DFT results

HSE06 gives MgScPt (Cmcm, #63) an E_f of -1.0 eV per atom.
rVV10 predicts that La2OS2 (P4/nmm, #129) has an E_f of -2.8 eV per atom.